Computed values

compound; symmetry; method; ΔH_f [eV/atom]
Ba2La2O5; Pbam; DFT (r2SCAN); -3.23